Crystal; Symmetry; Case; Functional; Result
lithium barium magnesium silicide Li₂BaMg₂Si₂; R3̄m; (0001) facet, half a plane of Ba termination above Si; DFT-r2SCAN; vertical relaxation of surface barium (negative towards the centre of the slab) -0.35 Å
Be0.933V0.067Se; F-43m; random alloy; DFT-r2SCAN; average volume per atom 18 Å^3/atom